Calculated properties

CdZnSSe (P3m1), uniaxially strained by +3.6% along [0001]
functional: PBE+D3(BJ)
electron effective mass: 0.09 m₀

HfZr3S8 (R-3m)
functional: r2SCAN
remark: doubtful: the gap is so narrow that the bands may be inverted
electron effective mass: 0.58 m₀

β-quartz GeO2, at a pressure of 4 GPa
functional: PBEsol
electron effective mass: 0.40 m₀

Si8CGe7 (C2), under biaxial strain of -0.75% in the (001) plane
functional: AM05
remark: doubtful: the gap is so narrow that the bands may be inverted
electron effective mass: 0.28 m₀

MgCdTe2 (P3m1), under biaxial strain of -1.5% in the (0001) plane
functional: PBE+SOC
electron effective mass: 0.12 m₀

rocksalt CaS (Fm-3m), at a pressure of 0.5 GPa
functional: PW91
electron effective mass: 0.43 m₀

AgAlSSe (R3m)
functional: r²SCAN+D3(BJ)
remark: doubtful: the gap is so narrow that the bands may be inverted
electron effective mass: 0.13 m₀

SnSi13 (R3)
functional: SCAN
electron effective mass: 0.26 m₀

ZrS2 (P21/c), -0.75% uniaxial strain along [001]
functional: GFN1-xTB (tight binding)
remark: doubtful
electron effective mass: 3.06 m₀

willemite-II Si3N4 (I-43d)
functional: GFN1-xTB (tight binding)
electron effective mass: 0.76 m₀
measured: Si3N4 (amorphous): electron mass = 0.5 m_e (film, approximate value)

In5ScN6 (P31m), in the In5AlN6 lattice
functional: r2SCAN
electron effective mass: 0.17 m₀

Ge3Si7 (Imm2)
functional: rVV10
electron effective mass: 0.25 m₀

Ga5AlAs6 (R3)
functional: r²SCAN+rVV10
electron effective mass: 0.09 m₀

Ba2ScTaO6 (P4/mmm), ordered P4/mmm structure with 67% unlike-atom pairs
functional: PBEsol
electron effective mass: 0.58 m₀

KNaH2Te2 (Pm)
functional: WC
electron effective mass: 0.30 m₀

HfSn2PtSe8 (C2/m)
functional: rSCAN
remark: doubtful
electron effective mass: 0.31 m₀

perovskite CsCdF3
functional: PBE
electron effective mass: 0.41 m₀

Sc3Ga2AlN6 (Cm)
functional: PBEsol
electron effective mass: 0.32 m₀

Sb2S3, two-dimensional (2D) nanosheet, uniaxial strain ε_yy = +2%, y in-plane and ⊥ shortest lattice vector
functional: LDA
electron effective mass: 0.21 m₀

GeSiO4 (Cmmm)
functional: PBEsol
electron effective mass: 0.34 m₀

AsTaO4 (Cmmm)
functional: LDA
electron effective mass: 0.32 m₀

Ga8PAs7 (Cm)
functional: PBE
electron effective mass: 0.02 m₀

BiSb5Se3Te6, two-dimensional (2D) nanosheet, uniaxial Δa/a_0 = +1.5% at fixed transverse dimensions, with a the shortest lattice vector
functional: PBEsol
electron effective mass: 0.09 m₀

Ga2B3N3As2 (Cm)
functional: PBE
electron effective mass: 0.39 m₀

In2PI (P-6m2), at a pressure of 2 GPa
functional: PBE+D2
remark: doubtful: the gap is so narrow that the bands may be inverted
electron effective mass: 1.41 m₀

cubic perovskite SrHfS3
functional: PBEsol
electron effective mass: 0.21 m₀

HfCl4 (P2/c)
functional: r²SCAN+rVV10
electron effective mass: 2.60 m₀

CuGaCl4 (Cmmm)
functional: MS2
electron effective mass: 0.50 m₀

NbReS4, two-dimensional (2D) nanosheet, biaxial strain ε_∥ = +2.4%
functional: PBEsol
remark: doubtful
electron effective mass: 0.88 m₀

Zn4HfSiO8 (I-4)
functional: PBEsol
electron effective mass: 0.33 m₀

MgCdSnGeO6 (R3), -2% uniaxial strain along [1-100]
functional: PBEsol
electron effective mass: 0.23 m₀

theta-Al2O3 (C2/m), +3% [010]/[100] shear strain
functional: LDA
electron effective mass: 0.39 m₀